At the PET-MAD-S 1.6 (machine-learned potential) level, FrK2F3 (P-3m1, #164) shows a formation enthalpy of -2.84 eV/atom. At the r²SCAN+rVV10 level, RuCoNi(100) surface (I4mm, #107) (10.2 Å film) shows a DOS near E_F (about ±0.2 eV) of 0.974 states/eV per atom, a spin polarisation near the Fermi level of -23.50 % and a largest local magnetic moment (spin contribution) of 2.120 Bohr magnetons. According to r²SCAN+rVV10, V8Mo4Cr (C2/m, #12) has an average volume per atom of 13.7 Å³ per atom. According to DFT (PBEsol), a (001) surface slab of BaIrAs2 (about 11 Å thick (on the ordered crystal's own axes), with Ru for the outermost Ir) has a WF of 3.38 eV. According to r²SCAN+rVV10, a two-dimensional structure of Y2CI2 (P-3m1, #164) (3 layers) has an ionisation energy of 5.33 eV. According to SCAN, Nb replacing In in tetragonal silver indium sulfide (1 in 10) has a total spin moment per cell of 1.926 Bohr magnetons and a largest local magnetic moment (spin contribution) of 1.259 Bohr magnetons. At the r²SCAN+SOC level, Ag replacing Au in BaAu4Bi (F-43m, #216) (1 in 16) (remark: doubtful: it includes the strain energy of another functional's geometry) shows a substitution energy of 0.10 eV. At the DFT (r2SCAN) level, Y3Pt2Ni (P4/mmm) shows a formation enthalpy of -0.97 eV/atom. At the GAM level, a neutral O vacancy (site 6 of 6) in LiFeO3 (P1) (30-atom cell) (remark: not the ground state) shows a total spin moment per cell of 18 Bohr magnetons and a largest local magnetic moment (spin contribution) of 2.989 Bohr magnetons. At the DFT (LDA) level, Y2SnN(11-20) surface (R-3m, #166) (3.5 Å film) shows a DOS near E_F (about ±0.2 eV) of 0.444 states/eV per atom. According to DFT (r2SCAN), Y5PtSe4(100) surface (I4/mmm, #139) (8.0 Å film) has a WF of 3.11 eV. According to SOGGA11, Sn replacing P (site 4 of 5) in In4Al2P5Sb (P1, #1) (1 in 10) (remark: doubtful) has a total spin moment per cell of 0.003 Bohr magnetons and a largest local magnetic moment (spin contribution) of 0.000 Bohr magnetons. According to DFT (PBEsol), the neutral Y self-interstitial in Y8C4Bi (C2/m, #12) (26-atom cell) has a DOS near E_F (about ±0.4 eV) of 0.768 states/eV per atom. According to SevenNet-l3i5+D3(BJ) (machine-learned potential), a sheet of InGa3Te2Se2 (Cm) (1 layer) has a formation enthalpy of -0.32 eV/atom. According to hybrid DFT (HSE06), NaSr2TlCl6 (R3, #146) has a computed widest DOS gap near the Fermi level E_F of 5.438 eV and a computed energy gap between occupied and unoccupied states of 5.438 eV. At the DFT (r2SCAN) level, TiAuIn2 (P4/mmm, #123) shows a unit-cell edge length a of 4.321 Å and a lattice constant c of 4.098 Å. According to vdW-DF3-opt2, NbTeS (P2/m) (remark: doubtful: it includes the strain energy of another functional's geometry) has a formation energy referenced to the P-3m1 phases of NbTe2 and NbS2 of -6.889 meV per atom. According to r²SCAN+D3(BJ)-ATM, a neutral Hg-on-S antisite defect (next to 2 Hg and 4 Mg) in Mg3HgS4 (Cmmm, #65) (32-atom cell) has a computed widest DOS gap near the Fermi level E_F of 0.753 eV and a computed energy gap between occupied and unoccupied states of 0.000 eV. At the hybrid DFT (HSE06) level, Cr3Si-type Ta3Si shows a formation enthalpy of -0.33 eV/atom. Experiment gives Ta3Si (P42/n) a formation enthalpy of -36.9 kcal/mol (298 K). At the r²SCAN+rVV10+SOC level, a neutral vacancy on the Pb sublattice (site 2 of 2) in MgPb3Sn2Te6 (P-1, #2) (36-atom cell, from the pure elements) (remark: doubtful: it includes the strain energy of another functional's geometry) shows a formation enthalpy of 1.35 eV. At the hybrid DFT (HSE06) level, LaZr2Ga2 (I4/mmm, #139) shows a DOS near E_F (about ±0.4 eV) of 0.908 states/eV per atom. At the PBEsol+U level, Cu replacing Ni in hexagonal perovskite barium nickelate (1 in 6) shows a computed widest DOS gap near the Fermi level E_F of 0.685 eV and a computed energy gap between occupied and unoccupied states of 0.000 eV. According to DFT (LDA), the neutral As self-interstitial in CaMg2PAs (P3m1, #156) (30-atom cell, from the pure elements) (remark: doubtful: it includes the strain energy of another functional's geometry) has a formation enthalpy of 2.51 eV. According to DFT (LDA), TiNiCu2 (P21/m, #11) (remark: doubtful: it includes the strain energy of another functional's geometry) has a formation enthalpy of -0.15 eV/atom.